DFT results

polar orthorhombic (Pca21) Hf0.5Zr0.5O2 with Sr on 3.12% of the cation sites and compensating vacancies on 1.56% of the O sites, clamped to the polar phase's (111) plane at +3% biaxial strain, in its own lowest orientation, one quasi-random Zr16Hf15SrO63 cell by r²SCAN (remark: not checked against measurements) -> shortest pseudocubic lattice parameter 5.125 angstrom, intermediate edge length of the pseudocubic cell 5.148 angstrom, longest pseudocubic lattice parameter 5.346 angstrom
VN in Fm-3m, in tension along [111], other stresses relaxed by PBEsol (remark: in r2SCAN the structure is unstable, or nearly so, even before it's strained) -> tensile Cauchy stress σ at a strain of 30% 85.4 GPa, tensile Cauchy stress σ at a strain of 32.5% 91.6 GPa, tensile Cauchy stress σ at a strain of 35% 97.4 GPa, tensile Cauchy stress σ at a strain of 37.5% 102.7 GPa, tensile Cauchy stress σ at a strain of 40% 107.2 GPa, tensile Cauchy stress σ at a strain of 42.5% 110.4 GPa
gas-phase dissociation B(NH2)(NHtBu)2 → B(NH2)(NHtBu) + NHtBu by r2SCAN-D4//ωB97X-D3(BJ) (remark: not checked against measurements) -> bond dissociation energy at 0 K 4.54 eV
Au (gold) in Fm$\bar{3}$m, C interstitial defect, lowest-energy site, C coordinated by 4 Au, relative to C in diamond by r²SCAN (remark: this method missed its lab check on heats of solution) -> heat of solution without zero-point correction 4.30 eV
Si–N bond cleavage by F⁻ in the silicon nitride cluster model SiF$_{3}$-N(SiH$_{3}$)$_{2}$ in aqueous solution, without additional explicit water molecules, etchant 1 mol L⁻¹, associative route by ωB97M-V/SMD//B3LYP-D4 (remark: this method missed its lab check; no saddle was found, so a constrained structure stands in for it; with so few waters the separated reactants lie too high, so the etchant seems too reactive) -> electronic energy ΔE of the second TS (rupture of the Si–N bond) measured from the separated reactants 29.3 kJ mol⁻¹
single quintuple layer of In$_{2}$SSe$_{2}$ in the α-In$_{2}$Se$_{3}$ type with S-In-Se-In-Se atomic sheets from the bottom, coherent polarization reversal at fixed lattice, polar form having its fourfold metal below by HSE06 on r2SCAN+rVV10 geometries (remark: not checked against measurements; rough at this method's coarser settings; not at this method's own saddle) -> energy barrier to reverse the polar form 50.61 meV per 5-atom cell
the gas-phase ligand exchange RuHCl(CO)3 + BH3 → RuH2(CO)3 + BH2Cl by PW6B95-D3(BJ)//ωB97X-D3(BJ) (remark: not checked against measurements) -> heat of reaction ΔH at 298 K -7.5 kJ mol⁻¹
gas-phase ligand exchange Rh(EtCp)(CO)2 + AlCl3 → RhCl(CO)2 + Al(EtCp)Cl2 by ωB97X-D3(BJ) -> change in entropy from reactants to products at 298 K and 1 bar 19.6 J/(mol K), zero-point energy difference (products minus reactants) -0.1 kJ mol⁻¹
a-In–Ga–Zn–O with cation ratio In:Ga:Zn = 5:1:6, O atom (bonded to 4 Zn; 3.13 Å from the defect) at an O vacancy (charge 0; the missing O was bonded to 2 In and 2 Zn; nearest metals In at 1.6 Å, In at 1.9 Å, Zn at 2.3 Å, Zn at 2.7 Å and Zn at 2.9 Å) by r²SCAN (remark: such values missed their lab check; a learned potential made the glass) -> electric quadrupole coupling constant C_Q of the O-17 nucleus 1.75 MHz, quadrupolar asymmetry parameter η$_{Q}$ 0.35
aqueous cleavage of the Ge-O bond of GeH2(GeH3)-OH (a cluster model of germanium) by OH⁻, microsolvated by 3 extra waters, 1 mol/L etchant, associative route by r2SCAN-D4/SMD//B3LYP-D4 (remark: this method missed its lab check; the change with temperature is unreliable) -> log10(k$_{Eyring}$/s⁻¹) per bond at 80 °C with 1 mol/L etchant 6.2
AlN (aluminum nitride), pair made of Ga substituting for Al and interstitial N, lowest formation energy configuration for each q by r²SCAN (remark: not checked against measurements) -> lowest of the three principal elastic dipole components, charge +2, Fermi level pinned to the VBM (positive = lattice dilation) 10.0 eV, second-largest principal value of the elastic dipole tensor P$_{ij}$ at q = +2 with the Fermi level at the valence band edge (positive sign for expansion) 11.6 eV, maximum eigenvalue of the elastic dipole tensor P$_{ij}$ for q = +2 and E$_{F}$ = E$_{VBM}$ (positive = expansive) 32.5 eV
(V_N + 2H) defect near the interface of SiO$_{2}$ on the polar surfaces of Al$_{0.25}$Ga$_{0.75}$N, in the Al$_{0.25}$Ga$_{0.75}$N layer, 1.3 Å from its metal-polar (0001) boundary with SiO$_{2}$ (interface 1) by HSE06 (remark: one site in one model; the passivant doesn't stay bonded at the defect; the defect moves or rebonds away from this site; its depth differs with its charge) -> total spin moment in charge state +3 0.00 μB
RuO2 in P42/mnm, C trapped at a vacancy of O, C next to 3 Ru by r²SCAN (remark: run without spin, though r2SCAN would give the crystal moments) -> C vibrational energy ħω (lowest of three modes, frozen host lattice) 43 meV, energy quantum of the second-highest of the three localised carbon vibrations with the host held fixed 52 meV, energy of the highest of the three local vibrational modes of C in a frozen host lattice 108 meV
monolayer PtSSe on monolayer PtS$_{2}$, Se-Pt-S from the bottom, in AbC BcA stacking, sites labeled bottom to top, uppercase for anions and lowercase for cations, strained to the same lattice parameter by LDA (remark: not checked against measurements) -> E$_{v}$ vs. top-surface vacuum level -6.350 eV, vacuum-aligned CBM (top-side vacuum reference) -5.367 eV
layered hexagonal Al$_{0.75}$Sc$_{0.25}$N co-doped with 8.33 cat% Mg and 8.33 cat% Si, held flat, relaxed lattice parameters and positions (zero stress), one Al$_{28}$Sc$_{12}$Si$_{4}$Mg$_{4}$N$_{48}$ SQS, no configurational averaging by r2SCAN+rVV10 (remark: not checked against measurements) -> relative energy with respect to the wurtzite phase 122.1 meV per formula unit
F_ad on Ti$_{5}$Si$_{3}$(0001) (mixed Si/Ti termination), most favorable site of the most weakly adsorbed atom at a surface coverage of 10.4 F atoms per nm² (5 per supercell), the rest left on the surface by rev-vdW-DF2 (remark: metastable, as a structure with one of the layer's atoms under the surface lies lower) -> largest shift in a host atom's position caused by all fluorine atoms in the cell 0.67 angstrom, host-lattice strain energy per cell due to all F atoms 1.89 eV